Computed values

Formula, Symmetry, Method, Heat of formation [eV atom⁻¹], measured
LiSi6S, No. 166, r2SCAN+rVV10, -0.34, -
Hg2Zn3(CN)4Cl2, No. 8, r2SCAN+rVV10, -0.03, -
Th2O2NF, No. 115, HSE06, -3.47, -
AuScO2, R-3m, HSE06, -2.32, -
PbBrCl3, No. 14, r2SCAN+rVV10, -0.90, -
TiRh, No. 63, r²SCAN, -0.81, "TiRh (phase not stated): formation enthalpy -143 kJ/mol, or -0.741 eV/atom (calorimetry at 1400 K, high-temperature mixing calorimetry)"
Na2TiO3, No. 70, r2SCAN+rVV10, -2.69, Na2TiO3 (phase not stated): formation enthalpy -1591.2 kJ/mol (298 K)
Ti2ReB6, No. 187, r²SCAN, -0.65, -